{"compound": "Ti3Ru", "space_group": "P4/mmm", "method": "DFT-r2SCAN", "ρ0λ within the basal plane [10⁻¹⁶ Ω m²]": 7.450, "out-of-plane (c-axis) ρλ product [10⁻¹⁶ Ω m²]": 12.21}
{"compound": "MoRu₂Ni", "space_group": "P6̄m2", "system": "under 4.5 GPa pressure", "method": "DFT-PBEsol", "ρ0λ within the basal plane [10⁻¹⁶ Ω m²]": 5.332, "out-of-plane (c-axis) ρλ product [10⁻¹⁶ Ω m²]": 6.189}